DFT results

Q: What does DD-PBE0 on HSE06 geometries give for a complex of a Mg vacancy and a Li-on-Mg substitution in magnesium monoxide (charge 0, spin 1/2, about C2v symmetry, nucleus: Mg with 6 O at 2.02 to 2.32 Å, 2.32 Å from the atom with the most spin, mean of 4 alike)?
A: The quadrupole coupling eQVzz/h of ²⁵Mg is 9.02 MHz and the net spin on the atom (in its Voronoi cell) is -0.002 electrons.

Task: estimate the HSE06 result for C on O's site next to Mg on Hf's site in HfO2 (Pca21) (charge +1, spin 1/2, on the O site with 3 Hf at a mean 2.10 Å, about C1 symmetry, nucleus: Mg with 6 O at 1.96 to 2.34 Å and 1 C at 2.22 Å, part of the defect, 2.22 Å from the atom with the most spin) (remark: the electron may be partly the host's own; the sign means little, as η is near 1).
Answer: quadrupole coupling eQVzz/h of ²⁵Mg -8.40 MHz and field-gradient asymmetry η 0.97

Q: What does r²SCAN on HSE06 geometries give for a complex of an O-on-N substitution and a Mg-on-B substitution in h-boron nitride (at the measured lattice, charge -1, spin 1/2, about Cs symmetry, nucleus: Mg with 3 N at 1.92 to 2.29 Å and 1 O at 2.01 Å, part of the defect, 2.39 Å from the atom with the most spin)?
A: The quadrupole coupling eQVzz/h of ²⁵Mg is 15.8 MHz and the net spin on the atom (in its Voronoi cell) is 0.161 electrons.

Q: What does HSE06 give for a complex of a Mg-on-In substitution and a Mg-on-In substitution in bixbyite diindium trioxide (charge -1, spin 1/2, on the In site with 6 O at a mean 2.18 Å and the In site with 6 O at a mean 2.19 Å, about C1 symmetry, nucleus: Mg with 6 O at 2.12 to 2.26 Å, part of the defect, 2.26 Å from the atom with the most spin) (remark: this charge is never the stable one)?
A: The quadrupole coupling eQVzz/h of ²⁵Mg is 5.78 MHz, the field-gradient asymmetry η is 0.42, the net spin on the atom (in its Voronoi cell) is -0.004 electrons, the net s spin on the atom (in its PAW sphere) is -0.001 electrons and the net p spin on the atom (in its PAW sphere) is -0.001 electrons.

Q: What does PBEsol on HSE06 geometries give for a complex of a Mg-on-Al substitution and a F-on-O substitution in theta-aluminum(III) oxide (charge -1, spin 1/2, on the O site with 3 Al at a mean 1.83 Å and the Al site with 6 O at a mean 1.93 Å, about C1 symmetry, nucleus: Mg with 5 O at 1.97 to 2.16 Å and 1 F at 2.14 Å, part of the defect, 3.23 Å from the atom with the most spin) (remark: this charge is never the stable one)?
A: The quadrupole coupling eQVzz/h of ²⁵Mg is 10.8 MHz and the net spin on the atom (in its Voronoi cell) is 0.022 electrons.

Task: estimate the PBEsol on HSE06 geometries result for a complex of the H interstitial and Mg on a lattice site in carbon (Fd-3m) (charge 0, spin 1/2, about Cs symmetry, nucleus: Mg with 1 H at 1.56 Å and 10 C at 1.80 to 2.49 Å, part of the defect, 1.8 Å from the atom with the most spin) (remark: the sign means little, as η is near 1).
Answer: quadrupole coupling eQVzz/h of ²⁵Mg -27.9 MHz